First-principles data

[r2SCAN + SOC] LiIrSn4 [I4/mcm], p-type carriers (remark: The undoped crystal's own electrons and holes change the coefficient by 10 μV/K or more up to 10²¹ per cm³ at 300 K, up to 10²¹ at 600 K and up to 10²¹ at 900 K, and the second set's often at heavier doping and lower temperature too. Those values, of which some even have their sign reversed, hang on the overlap, and on giving electrons and holes the same relaxation time. HSE06 gives these bands no gap): (S²σ/τ)_max at T = 300 K = 8.7 ×10¹⁰ W/(m K² s), (S²σ/τ)_max at T = 600 K = 11 ×10¹⁰ W/(m K² s), (S²σ/τ)_max at T = 900 K = 8.1 ×10¹⁰ W/(m K² s)